First-principles data

HSE06 run on monoclinic NaHoSnGeTe4 (space group P2/m) (remark: 4f levels left out) finished: calculated minimum direct energy gap = 1.05 eV, calculated band gap with SOC = 0.97 eV